Computed values

Crystal; Symmetry; Case; Functional; Remark; Result; experiment
MgMn3SeSTe2; Cm; on the lattice of MgCd3SeSTe2; hybrid DFT (HSE06); -; highest spin moment of any atom 4.566 μB; -
RbKMoCl4Br2; C2, monoclinic; +2.4% uniaxial deformation along [001], cell otherwise fixed; hybrid DFT (HSE06); -; highest spin moment of any atom 1.531 μB; -
TiNb2Mn3; P4/mmm; -; DFT (LDA); -; highest spin moment of any atom 0.001 μB; -
KNp2Te6; Immm, orthorhombic; +3% (001) biaxial strain; DFT (LDA); doubtful: the k-mesh, or the interpolation on it, may be too coarse; highest spin moment of any atom 3.341 μB; -
CoCl2; Fm-3m, cubic; -; r2SCAN+rVV10; not the ground state; "highest spin moment of any atom 2.611 μB; energy relative to the R-3m phase 371.3 meV atom⁻¹"; CoCl2 (rhombohedral, R-3m): ordered moment 3.1 μB (for Co, neutron diffraction)
Ba2MnSe4; Fmmm, orthorhombic; uniaxial strain ∥ [100]: -2%; DFT-PBEsol; not the ground state; "highest spin moment of any atom 2.917 μB; strain energy per atom 1.874 meV atom⁻¹; uniaxial stress (tension positive) -1.272 GPa"; -
CsOsF6; R-3m, rhombohedral; uniaxial strain ∥ [1-100]: +1%; TPSS; -; highest spin moment of any atom 1.408 μB; -
MnFe2MgN; P4/mmm, tetragonal; (001) biaxial strain, ε∥ = +2%, ε⊥ = 0; sX-LDA; -; highest spin moment of any atom 3.968 μB; -
AmOCl; P4/nmm, tetragonal; +2.25% uniaxial deformation along [110], cell otherwise fixed; PBEsol+SOC; -; "highest spin moment of any atom 5.654 μB; magnitude of the largest atomic orbital magnetic moment 1.503 μB"; -
Na2MnSnSe4; I-4, tetragonal; uniaxial strain ∥ [001]: +2.4%; hybrid DFT (HSE06); -; highest spin moment of any atom 4.412 μB; -
LaMoO4; I41/amd, tetragonal; -; hybrid DFT (HSE06); -; highest spin moment of any atom 0.437 μB; -
CuAs2O6; P-1; -2.4% uniaxial strain along [010]; vdW-DF; -; highest spin moment of any atom 0.559 μB; -
ZrMnO4; P21/c; at 1.5 GPa; AK13; -; highest spin moment of any atom 2.912 μB; -
NiTe2O6F2; P-3, trigonal; at the lattice parameters of PtTe2O6F2; N12; -; highest spin moment of any atom 1.467 μB; -
TiMoVO6; P-31c, trigonal; -; hybrid DFT (HSE06); -; highest spin moment of any atom 1.729 μB; -
AcCuTeO6; P312, trigonal; -; PBEsol+SOC; -; "highest spin moment of any atom 0.882 μB; magnitude of the largest atomic orbital magnetic moment 0.081 μB"; -
BaLaNiSbO6; Cm, monoclinic; -; hybrid DFT (HSE06); -; highest spin moment of any atom 1.733 μB; -
YbFe2Ge2; I4/mmm, tetragonal; AFM, alternating (001) planes; hybrid DFT (HSE06); -; "highest spin moment of any atom 3.223 μB; ΔE relative to the FM-initialized calculation 36.40 meV per Fe atom"; -
Ba2GaFe3O8; P3; -; PBEsol+SOC; not the ground state; "highest spin moment of any atom 3.911 μB; magnitude of the largest atomic orbital magnetic moment 0.019 μB"; -
CdMnTe2; Cm, monoclinic; -; hybrid DFT (HSE06); -; highest spin moment of any atom 4.472 μB; -
V2MoSe2Te4; P3m1; on the lattice of Nb2MoSe2Te4; DFT (r2SCAN); -; highest spin moment of any atom 1.194 μB; -
Fe4Sb5O13; P-1; on the lattice of Fe4As5O13; hybrid DFT (HSE06); -; highest spin moment of any atom 4.168 μB; -
CsScMnI6; P312; -; hybrid DFT (HSE06); -; highest spin moment of any atom 4.550 μB; -
CoGaGe; P4/nmm, tetragonal; -1.2% (001) biaxial strain; DFT (LDA); doubtful: the smearing may have much effect on the result; highest spin moment of any atom 0.000 μB; -